[DFT-r2SCAN] P at the Σ19 (331)[1-10] symmetric tilt grain boundary in fcc Cu, substituting for Cu on the boundary plane, one solute atom per 1.11 nm² (remark: this method missed its lab check): segregation energy from a substitutional site in bulk Cu (negative if bound) = -0.36 eV